DFT results

compound, space group, case, method, remark, result
TiTaN2, I41/amd, "Mg migration by the interstitial mechanism, an ordered alloy", optB86b-vdW on r2SCAN geometries, "not checked against measurements; a lower, disordered structure isn't counted", "migration barrier (along [010]) 1.33 eV; migration barrier (in all three dimensions) 1.39 eV; solution energy at the highest saddle (against bulk Mg) 9.12 eV; energy of the true interstitial above the lowest form, where it takes a host atom's site 0.81 eV; migration barrier as a true interstitial, never resting on a host atom's site 0.58 eV"
MoCl₅ adsorbed on the clean p(2×2) Si₀.₅Ge₀.₅(100) surface with buckled dimers, -, "molecular adsorbate, areal density 0.82 nm⁻²", r2SCAN+rVV10, "the gap nearly closes, so it's sensitive to the cell and method; one random arrangement of the alloy; at best metastable, as a reacted form is lower in r2SCAN+rVV10", net Bader charge on the adsorbate -1.49 e; vacuum level shift on adsorption 1.08 eV; magnitude of the adsorbate's Hirshfeld spin moment 1.28 μB
"SiHMe3 adsorbed on fluorinated bixbyite Y2O3(111), with 3.1 bridging F per nm²", -, "molecular adsorbate, areal density 0.52 nm⁻²", r2SCAN+rVV10, -, deformation energy of the surface 0.10 eV; deformation energy of the adsorbate 0.07 eV; interaction energy of the deformed adsorbate and surface -1.05 eV; nonlocal dispersion term of the adsorption energy -0.38 eV
hexagonal boron nitride, -, "Mg at the B position next to a N antisite on the B site (MgB–NB), at the measured lattice, charge 0, spin 1/2, about C1 symmetry, nucleus: N with 1 N at 1.31 Å, 1 B at 1.44 Å and 1 Mg at 1.94 Å, 1.31 Å from the atom with the most spin", DD-PBE0 on HSE06 geometries, -, isotropic ¹⁴N hyperfine coupling a 6.51 MHz; axial ¹⁴N hyperfine coupling b (A∥ = a + 2b) 11.3 MHz; net spin on the atom (in its Voronoi cell) 0.208 electrons